DFT results

tetragonal Ag1 Se2 Y1 in P-42_1m was studied in MS-B86bl, where its electron effective mass equals 0.35 mₑ. hexagonal Cl2 H1 Y1 in P6_3/mmc ([1-100] axis strained uniaxially by +0.5%) was studied in r²SCAN+D3(BJ), where its electron effective mass equals 1.49 mₑ. monoclinic C2H6Zn in P2_1/c (external pressure of 4 GPa) was studied in HSE12s, where its electron effective mass equals 0.87 mₑ. Zr3GeO8 in I-42m was studied in DFT-HSE06, where its electron effective mass equals 1.23 mₑ. SrSn2NiF8 in P2/m was studied in DFT-HSE06, where its electron effective mass equals 0.68 mₑ. Within SCAN+rVV10, tetragonal perovskite strontium hafnate ([110] axis strained uniaxially by +1.5%) is found to have an electron effective mass of 0.60 mₑ. rhombohedral Al4 S1 Sb4 Zn1 in R3m (in the ZnAl4As4S lattice) was studied in rSCAN, where its electron effective mass equals 0.23 mₑ. Within r²SCAN+D3(BJ), monoclinic C4H3As3 in Pc is found to have an electron effective mass of 1.91 mₑ. Sr2ScAuO6 in Fm-3m (at 6 GPa) was studied in DFT-HSE06 (remark: doubtful), where its electron effective mass equals 0.51 mₑ. Mo3Se2S2Te2 in Cm was studied in DFT-HSE06, where its electron effective mass equals 0.62 mₑ. Within DFT-HSE06, monoclinic Bi1 Hf2 Na1 O6 in C2/m (in the NaBiTi2O6 lattice) is found to have an electron effective mass of 1.35 mₑ. t-zirconia (+0.75% shear, axes [100] and [001]) was studied in rSCAN, where its electron effective mass equals 0.83 mₑ. SrCd2F6 in C2/m was studied in DFT-PBEsol, where its electron effective mass equals 0.57 mₑ. rhombohedral In2 S1 Se2 in R3m was studied in r²SCAN+D3(BJ), where its electron effective mass equals 0.23 mₑ. monoclinic Cs3 F6 Rh1 in C2/m ([010] axis strained uniaxially by +1%) was studied in DFT-r2SCAN (remark: doubtful), where its electron effective mass equals 2.21 mₑ. tetragonal Be1 Ge1 Li1 Na1 Se4 in I-4 ([001] axis strained uniaxially by +0.5%) was studied in revTPSS, where its electron effective mass equals 0.68 mₑ. lithium niobate-type magnesium titanate (ε_biax = +2% in the (0001) plane) was studied in DFT-PBEsol (remark: doubtful), where its electron effective mass equals 1.89 mₑ. GaB2N2P in P3m1 was studied in DFT-PBEsol (remark: doubtful: the gap is so narrow that the bands may be inverted), where its electron effective mass equals 0.35 mₑ. Within DFT-r2SCAN, tetragonal As1 Cs1 K2 O4 in I-42m ([110] axis strained uniaxially by +0.5%) is found to have an electron effective mass of 0.44 mₑ. triclinic C6H6N4O2 in P-1 (ε_biax = +1% in the (100) plane) was studied in HSE06+D3(BJ) (remark: doubtful), where its electron effective mass equals 2.31 mₑ. trigonal Ca1 Mn1 Na2 O8 P2 in P-3m1 was studied in HLE16, where its electron effective mass equals 2.33 mₑ. monoclinic Ge1 Si13 in Cm (external pressure of 1.5 GPa) was studied in WC (remark: doubtful), where its electron effective mass equals 0.26 mₑ. monoclinic C6H8P2 in P2_1/c was studied in DFT (LDA), where its electron effective mass equals 0.49 mₑ. Within DFT-PBEsol, trigonal Al1 Ga1 In4 N6 in P3 is found to have an electron effective mass of 0.07 mₑ.